compound	method	remark	0 K thermochemical limit for the reaction [eV]
electron-impact ion-pair formation from gas-phase AsH₂I giving AsHI⁺ and H⁻	B2GP-PLYP-D3(BJ)//ωB97X-D3(BJ)	not checked against measurements	10.75